Computed values

compound  symmetry  theory  result
Nb3Pt4Al2  C2/m  r²SCAN  principal component of the electric field gradient at the aluminum site 0.83 ×10²¹ V/m²; η of the EFG at Al 0.50; magnitude of the Al quadrupole coupling constant 2.96 MHz; highest Al NQR frequency 0.850 MHz
Fe5Ge3  Cmcm  r²SCAN  Fermi-level DOS projected onto Fe 3d orbitals (per eV per Fe atom) 0.70; Fermi-level DOS projected onto Ge 4s orbitals (per eV per Ge atom) 0.022; Fermi-level DOS projected onto Ge 4p orbitals (per eV per Ge atom) 0.15